La5Si3 (space group I4/mcm), under +1.2% shear between [100] and [001] | GGA-PBEsol | DOS within ~0.4 eV of E_F 0.951 states/eV per atom | E_strained − E_unstrained 0.363 meV/atom | shearing stress 0.372 GPa
MgHgTe10 (space group C2/m), at 2 GPa | GGA-PBEsol | DOS within ~0.4 eV of E_F 0.362 states/eV per atom